Calculated properties

| crystal | symmetry | case | theory | remark | result |
|---|---|---|---|---|---|
| Al8 Hf3 W1 | Cm, #8 | neutral Hf vacancy (V_Hf) (next to 12 Al and 4 Hf), cell size N_atoms = 36 | optB88-vdW | - | density of states within about 0.4 eV of the Fermi energy 0.483 states/eV per atom |
| As1 Au1 O4 | I-4, #82 | - | DFT (PBEsol) | doubtful | mh* (harmonic average over directions) 3.644 m_e |